Calculations on the (101) surface of gamma-TiAl (P4/mmm) (4.6 Å film) with PET-MAD-S 1.6 (machine-learned potential) yield a surface energy of 1.87 J/m^2. With r²SCAN, we obtain for a (100)-oriented surface of Na3BiO4 (I-42m) (10.5 Å film) a surface energy of 0.78 J/m^2. Calculations on a (110)-oriented surface of L10 AuCu (4.0 Å film) with EAM (force field) yield a surface energy of 1.36 J/m^2. With GGA-PBEsol, we obtain for a (001)-oriented surface of LuNbO4 (lutetium orthoniobate) (P21) (10.7 Å film) (remark: doubtful: it includes the strain energy of another functional's geometry) a surface energy of 1.95 J/m^2. Calculations on the (110) surface of Ti3Co2NiSi3 (Amm2) (5.2 Å film) with GGA-PBEsol yield a surface energy of 2.86 J/m^2. With GGA-PBEsol, we obtain for a (110)-oriented surface of PtNi3Al4 (P4/mmm) (8.2 Å film) a surface energy of 1.63 J/m^2. Calculations on a (001)-oriented surface of Si2C (disilicon carbide) (Fd-3m) (4.0 Å film) with GGA-PBEsol yield a surface energy of 0.90 J/m^2. With LDA, we obtain for a (010)-oriented surface of C54 titanium digermanide (10.7 Å film) (remark: doubtful: it includes the strain energy of another functional's geometry) a surface energy of 1.64 J/m^2.